Computed values

Al [#166]
functional: PBEsol
DOS within ~0.2 eV of E$_{F}$: 0.418 states/eV per atom
mean Fermi velocity ⟨v$_{F}$⟩: 12.38 10⁵ m/s
modulus of rigidity (Hill average): 27.00 GPa
Young's modulus (Voigt–Reuss–Hill average): 72.88 GPa
elastic modulus C$_{11}$: 126.7 GPa
elastic modulus C$_{12}$: 61.54 GPa
experiment: Al (A1 (fcc), Fm-3m): shear modulus 27.2 GPa (polycrystal); Al (Fm-3m): Young's modulus 70 GPa (bulk)

AgCrRh$_{2}$ [#123], lattice fixed to that of MgCrRh$_{2}$
functional: WC
DOS within ~0.2 eV of E$_{F}$: 1.117 states/eV per atom
mean Fermi velocity ⟨v$_{F}$⟩: 1.955 10⁵ m/s
DOS spin polarization near E$_{F}$: 50.88 %
highest spin magnetic moment among all atomic sites: 1.625 μ_B